Zr$_3$RuW$_2$Si$_3$(010) (space group Amm2, #38), 6.1 Å film; PET-OMat-S (machine-learned potential); surface energy: 2.5 J/m²
Fe$_2$Co$_3$Ni$_3$ (space group Pmmm, #47); EAM (force field); bulk modulus: 161 GPa
TaNbO$_5$ (space group P1, #1); r2SCAN meta-GGA; lattice constant a: 7.020 Å; lattice constant b: 7.148 Å; lattice constant c: 7.233 Å
corundum-type In2O3 (space group R-3c), (0001) surface, 9.7 Å film; HSE06@PBE; electron affinity: 4.9 eV; vs lab value: In2O3 (Ia-3): electron affinity 4.5 eV
1T-HfSe2 (space group P-3m1), sheet, 1 layer; DFT-LDA; electron affinity: 5.2 eV
carborundum (SiC) (space group I-4m2, #119), In incorporated on the Si sublattice, under -1.2% of biaxial strain in the (001) plane, 1 in 16; DFT (PBE); calculated widest gap near the Fermi level: 1.109 eV; calculated gap between filled and empty levels: 0.000 eV; vs lab value: undoped SiC (hexagonal, P63mc): band gap 2.86 eV (single crystal, 300 K, indirect, optical absorption)
KAgBr2 (space group P-3m1), (10-10) surface, 14.7 Å film; r2SCAN meta-GGA; electron affinity: 3.1 eV
YAlN$_2$ (space group P4/mmm, #123); DFT (PBEsol); volume: 12 Å³ per atom
Pb$_3$Si$_2$GeCl$_{18}$ (space group R32, #155); HSE06@PBE; calculated band gap: 3.2 eV
CuBiTeSe (space group Pmc21), (010) surface, 13.1 Å film; PW91 (remark: doubtful: it includes the strain energy of another functional's geometry); surface energy: 0.1 J/m²
InGaNAs, slab cut parallel to the (11-20) plane, about 8 Å thick (on the ordered crystal's own axes); PBE+D3; ionization energy: 5.1 eV
BaCaLi2Zn2 (space group Amm2); DFT (PBE); calculated band gap: 0.0 eV
ruthenium ditelluride (RuTe$_2$) (space group Pa-3, #205), (001) facet, 9.6 Å film; r2SCAN meta-GGA; mean distance to the nearest neighbour: 2.583 Å; distance between the film's outermost nuclei: 8.012 Å; shortest distance between two atoms: 2.525 Å
Ga$_5$AlP$_6$ (space group P3m1, #156), neutral P vacancy defect (site 5 of 6), 48-atom cell; DFT (PBE); mean outward shift of the defect site's first shell of neighbours: -0.113 Å; largest shift of a host atom: 0.273 Å
rhombohedral gallium(III) fluoride, neutral Ga vacancy defect, 32-atom cell; DFT (PBE); net spin moment of the cell: 3 μB; largest spin moment on one atom: 0.439 μB
InAl$_2$P$_3$(100) (space group I-4m2, #119), 4.0 Å film; DFT (PBEsol); surface energy: 0.7 J/m²
Ge3N4 (space group I-43d), neutral Ge interstitial, 28-atom cell, Ge-rich; DFT-LDA; formation energy: 7.2 eV
zinc germanium dinitride (ZnGeN$_2$) (space group P3m1, #156), neutral H at an interstitial site, 36-atom cell; PBEsol+D3(BJ); calculated gap between filled and empty levels: 0.000 eV
BaFe$_2$S$_3$(110) (space group Cmcm, #63), 6.6 Å film; DFT (PBEsol) (remark: doubtful); mean distance to the nearest neighbour: 2.299 Å; distance between the film's outermost nuclei: 5.387 Å; shortest distance between two atoms: 2.136 Å
antifluorite dilithium oxide; DFT (PBE); calculated widest gap near the Fermi level: 4.963 eV; calculated gap between filled and empty levels: 4.963 eV; vs lab value: band gap 8.0 eV (single crystal)
MoSeTe (space group P-3m1, #164), free-standing 2D crystal, 2 layers; r2SCAN+D3(BJ); electron effective mass: 0.61 electron masses
TiSiC$_2$ (space group P6$_3$mc, #186); optB88-vdW (remark: doubtful); hole mass (harmonic mean over directions): 1.583 m_e
ordered MoSe$_{0.25}$S$_{0.75}$Te, W incorporated on the Mo sublattice (next to 2 S, 1 Se and 3 Te) in a sheet, 1 in 16; DFT (PBEsol); lattice constant a: 6.660 Å; height between the outermost atoms: 3.537 Å; mean distance from the doped site to its 6 nearest neighbours: 2.574 Å; change in area per atom: 0.024 %
beta-HgS (space group F-43m), (110) surface, 12.5 Å film; WC (remark: doubtful: it includes the strain energy of another functional's geometry); surface energy: 0.3 J/m²